Calculated properties

## N diffusion along the coincidence interface of Ru(0001) with bcc Ta(110), 6:5 surface cells in registry, relative rotation 19.5°, tantalum strained by 0.2% and -1.8%
RPBE results
remark: the same calculation in r2SCAN missed its lab check; an idealized interface; the defect probably lies lower away from the interface; a lower state lies just beyond the searched zone
relative energy of interstitial N, referenced to the most stable N state there: 0.00 eV

## N diffusion along the coincidence interface of Cu(111) with Ta-terminated trigonal Ta2N(0001), 13:9 supercell match, relative rotation 13.9°, with the strain (-1.2% and -1.2%) applied to Ta<sub>2</sub>N
DFT-PBEsol results
remark: the same calculation in r2SCAN missed its lab check; an idealized interface; some host atoms leave their sites in the lowest form
relative energy of interstitial N, referenced to the most stable N state there: 0.00 eV

## N diffusion along the coincidence interface of Ir(111) with O-terminated α-quartz SiO2(0001), matched at 13:4 surface cells, rotated by 13.9°, SiO2 strained by -0.4% and -0.4%
RPBE results
remark: the same calculation in r2SCAN missed its lab check; an idealized interface; some host atoms leave their sites in the lowest form
relative energy of interstitial N, referenced to the most stable N state there: 0.00 eV